[r2SCAN+rVV10] hydroxylated (-111) surface of monoclinic HfO2 with 2.3 terminal OH/nm² and 2.3 bridging OH/nm², gain peak (mostly the O-H stretch of hydrogen-bonded OH bonded to two Hf; the lower in wavenumber of 2 such) in the infrared difference spectrum (after less before, reacting groups only, field normal to the surface, 20 cm-1 line width) of the step O-H* + WF6 → O-WF5* + HF, 1.3 nm² surface cell (remark: not checked against measurements; the product may have lower forms): integrated absorption intensity A gained per cell, as for one IR line of equal height = 24 km/mol
[r2SCAN+rVV10] hydroxyl-covered monoclinic ZrO2(-111) with 4.5 bridged OH groups per nm², gain peak (mostly the O-H stretch of OH bonded to two Zr; the lower in wavenumber of 2 such) in the infrared difference spectrum (after less before, reacting groups only, field normal to the surface, 20 cm-1 line width) of the step O-H* + HfCl4 → O-HfCl3* + HCl, 1.3 nm² surface cell (remark: not checked against measurements; the product may have lower forms): integrated absorption intensity A gained per cell, as for one IR line of equal height = 22 km/mol
[r2SCAN+rVV10] SiO2 (amorphous, surface OH: 4.1 nm⁻²), gain peak (mostly the wag of CH2 bonded to C and Si) in the infrared difference spectrum (after less before, reacting groups only, field normal to the surface, 20 cm-1 line width) of the step O-H* + Si(nPr)Cl3 → O-Si(nPr)Cl2* + HCl, 1.5 nm² surface cell (remark: not checked against measurements; one small patch, and a learned potential made the glass; the product may have lower forms): integrated absorption intensity A gained per cell, as for one IR line of equal height = 12 km/mol
[r2SCAN+rVV10] hydroxylated (111) facet of bixbyite-structured In2O3 with 3.4 bridged OH groups/nm², gain peak (mostly the symmetric C-H stretch of CH3 bonded to Si; the lower in wavenumber of 2 such) in the infrared difference spectrum (after less before, reacting groups only, field normal to the surface, 20 cm-1 line width) of the step O-H* + SiMe3(NMe2) → O-SiMe3* + HNMe2, 1.8 nm² surface cell (remark: not checked against measurements; noisy force constants; the product may have lower forms): integrated absorption intensity A gained per cell, as for one IR line of equal height = 1.6 km/mol
[r2SCAN+rVV10] Si(100)-(2×1):H with one H bonded to each Si of every dimer, gain peak (mostly the wag of CH2 bonded to C and Si) in the infrared difference spectrum (after less before, reacting groups only, field normal to the surface, 20 cm-1 line width) of the step Si-H* + Si(nPr)Cl3 → Si-Si(nPr)Cl2* + HCl, 1.2 nm² surface cell (remark: not checked against measurements; this method's intensities are noisy on Si and Ge, and weak ones by twofold or more; the product may have lower forms): integrated absorption intensity A gained per cell, as for one IR line of equal height = 1.6 km/mol
[r2SCAN+rVV10] hydroxylated α-Al2O3(0001) (15.3 bridging OH/nm²), gain peak (mostly the O-H stretch of hydrogen-bonded OH bonded to two Al) in the infrared difference spectrum (after less before, reacting groups only, field normal to the surface, 20 cm-1 line width) of the step O-H* + SiMe3(NMe2) → O-SiMe3* + HNMe2, 1.4 nm² surface cell (remark: not checked against measurements; the product may have lower forms): integrated absorption intensity A gained per cell, as for one IR line of equal height = 1.1 km/mol
[r2SCAN+rVV10] β-Si3N4(0001) (NH2: 6.0 nm⁻², NH: 6.0 nm⁻²), gain peak (mostly the bend of CH bonded to two C and Hf) in the infrared difference spectrum (after less before, reacting groups only, field normal to the surface, 20 cm-1 line width) of the step N-H* + HfCp(NMe2)3 → N-Hf(C5H5)(NMe2)2* + HNMe2, 1.5 nm² surface cell (remark: not checked against measurements; the product may have lower forms): integrated absorption intensity A gained per cell, as for one IR line of equal height = 11 km/mol
[r2SCAN+rVV10] Ge(100)-(2×1):H with one H bonded to each Ge of every dimer, gain peak (mostly the antisymmetric C-H stretch of CH3 bonded to C) in the infrared difference spectrum (after less before, reacting groups only, field normal to the surface, 20 cm-1 line width) of the step Ge-H* + Hf(NEtMe)4 → Ge-Hf(NEtMe)3* + HNEtMe, 1.3 nm² surface cell (remark: not checked against measurements; this method's intensities are noisy on Si and Ge, and weak ones by twofold or more; the product may have lower forms): integrated absorption intensity A gained per cell, as for one IR line of equal height = 34 km/mol
[r2SCAN+rVV10] 4H-SiC(0001) slab with one H adsorbed on every first-layer Si atom, gain peak (mostly the Si-H stretch of SiH bonded to three C) in the infrared difference spectrum (after less before, reacting groups only, field normal to the surface, 20 cm-1 line width) of the step Si-H* + MoO2Cl2 → Si-MoO2Cl* + HCl, 1.0 nm² surface cell (remark: not checked against measurements; the product may have lower forms): integrated absorption intensity A gained per cell, as for one IR line of equal height = 22 km/mol
[r2SCAN+rVV10] (10-10) surface of AlN with one NH2 group bonded to each outermost aluminum and one hydrogen atom to each outermost nitrogen, gain peak (mostly the N-H stretch of hydrogen-bonded NH bonded to Al and Hf) in the infrared difference spectrum (after less before, reacting groups only, field normal to the surface, 20 cm-1 line width) of the step N-H* + HfCl4 → N-HfCl3* + HCl, 0.9 nm² surface cell (remark: not checked against measurements; noisy force constants; the product may have lower forms): integrated absorption intensity A gained per cell, as for one IR line of equal height = 13 km/mol
[r2SCAN+rVV10] clean Si0.75Ge0.25(001)-2×1, gain peak (mostly the Si-H stretch of SiH3 bonded to Si) in the infrared difference spectrum (after less before, reacting groups only, field normal to the surface, 20 cm-1 line width) of the step SiH4(g) → SiH3* + H* (at the two atoms of one dimer (bare Si and bare Si)), 2.4 nm² surface cell (remark: not checked against measurements; this method's intensities are noisy on Si and Ge, and weak ones by twofold or more; the product may have lower forms): integrated absorption intensity A gained per cell, as for one IR line of equal height = 26 km/mol
[r2SCAN+rVV10] clean Si0.25Ge0.75(001)-2×1, gain peak (mostly the Si-H stretch of SiH3 bonded to Si) in the infrared difference spectrum (after less before, reacting groups only, field normal to the surface, 20 cm-1 line width) of the step SiH4(g) → SiH3* + H* (at the two atoms of one dimer (bare Si and bare Si)), 2.5 nm² surface cell (remark: not checked against measurements; this method's intensities are noisy on Si and Ge, and weak ones by twofold or more; the product may have lower forms): integrated absorption intensity A gained per cell, as for one IR line of equal height = 21 km/mol
[r2SCAN+rVV10] Co(0001) with no preadsorbed species, gain peak (mostly the antisymmetric C-H stretch of CH3 bonded to C) in the infrared difference spectrum (after less before, reacting groups only, field normal to the surface, 20 cm-1 line width) of the step EtSH → SEt* + H* (EtSH dissociates at a bond to H), 0.8 nm² surface cell (remark: not checked against measurements; the product may have lower forms): integrated absorption intensity A gained per cell, as for one IR line of equal height = 7.2 km/mol